La$_{2}$AgPbSb$_{4}$ in P$\bar{4}$m2 by PBE => density 7.679 g/cm³, mean distance to the nearest neighbour 3.227 Å, lattice constant a 4.504 Å, lattice constant c 11.51 Å, mean distance from the Pb site to its 8 nearest neighbours 3.201 Å
TaSSe in P$\bar{6}$m2 by PBE+D3(BJ) => density 8.026 g/cm³, mean distance to the nearest neighbour 2.532 Å, lattice constant a 3.360 Å, lattice constant c 12.36 Å, mean distance from the Ta site to its 6 nearest neighbours 2.532 Å
Cs$_{2}$PdBr$_{4}$ in P4/mmm by PBEsol => density 4.021 g/cm³, mean distance to the nearest neighbour 2.782 Å, lattice constant a 7.685 Å, lattice constant c 4.838 Å, mean distance from the Cs site to its 8 nearest neighbours 3.649 Å
MoNb2N3 in Immm by PBE => density 8.456 g/cm³, mean distance to the nearest neighbour 2.183 Å, lattice constant a 3.107 Å, lattice constant b 4.396 Å, lattice constant c 9.312 Å, mean distance from the Mo site to its 6 nearest neighbours 2.199 Å
NiSi in P4/mmm by LDA => density 6.688 g/cm³, mean distance to the nearest neighbour 2.434 Å, lattice constant a 2.597 Å, lattice constant c 3.195 Å, mean distance from the Ni site to its 12 nearest neighbours 2.488 Å; vs measured: NiSi (B31 (MnP type), Pnma): density = 5.86 g/cm³
CuPt-ordered Ga2AsSb in R3m by PBEsol => density 5.447 g/cm³, mean distance to the nearest neighbour 2.503 Å, lattice constant a 4.168 Å, lattice constant c 20.44 Å, mean distance from the Ga site to its 4 nearest neighbours 2.554 Å
In$_{2}$NP in P3m1 by PBE => density 5.433 g/cm³, mean distance to the nearest neighbour 2.295 Å, lattice constant a 3.877 Å, lattice constant c 6.447 Å, mean distance from the In site to its first shell of neighbours 2.344 Å
Co4Ti3Al in Im-3m by PBEsol => density 6.814 g/cm³, mean distance to the nearest neighbour 2.524 Å, lattice constant a 5.829 Å, mean distance from the Co site to its 8 nearest neighbours 2.524 Å
InBSb$_{2}$ in R3m by LDA => density 6.133 g/cm³, mean distance to the nearest neighbour 2.409 Å, lattice constant a 4.051 Å, lattice constant c 21.10 Å, mean distance from the B site to its 4 nearest neighbours 2.385 Å
rocksalt InN by PBEsol => density 8.491 g/cm³, mean distance to the nearest neighbour 2.327 Å, lattice constant a 4.654 Å, mean distance from the N site to its 6 nearest neighbours 2.327 Å; vs measured: InN (P63mc): density = 6.81 g/cm³ (298 K)
MoH in P4$_{2}$/mmc by PBE => density 8.473 g/cm³, mean distance to the nearest neighbour 1.835 Å, lattice constant a 2.958 Å, lattice constant c 4.344 Å, mean distance from the Mo site to its 4 nearest neighbours 1.835 Å
Fe$_{2}$Ni in Fd$\bar{3}$m by PBEsol => density 8.492 g/cm³, mean distance to the nearest neighbour 2.406 Å, lattice constant a 6.436 Å, shortest distance from Ni to another atom 2.668 Å
ZrPtS$_{2}$Se$_{2}$ in P2/m by PBE+D3(BJ) => density 6.834 g/cm³, mean distance to the nearest neighbour 2.500 Å, lattice constant a 5.716 Å, lattice constant b 3.657 Å, lattice constant c 5.911 Å, β of the conventional cell 91.45 °
AlB3As4 in Imm2 by PBE+D3(BJ) => density 3.929 g/cm³, mean distance to the nearest neighbour 2.007 Å, lattice constant a 3.509 Å, lattice constant b 13.83 Å, lattice constant c 6.255 Å, mean distance from the As site to its first shell of neighbours 2.009 Å
ScPb$_{2}$TaO$_{6}$ in Imm2, ordered Pmm2 structure with 100% unlike-atom pairs by PBEsol => density 9.004 g/cm³, mean distance to the nearest neighbour 2.064 Å, lattice constant a 5.758 Å, lattice constant b 8.094 Å, lattice constant c 5.828 Å
La$_{2}$ScV in Pmm2 by LDA => density 6.457 g/cm³, mean distance to the nearest neighbour 3.074 Å, lattice constant a 3.402 Å, lattice constant b 4.980 Å, lattice constant c 5.673 Å, mean distance from the V site to its 12 nearest neighbours 3.223 Å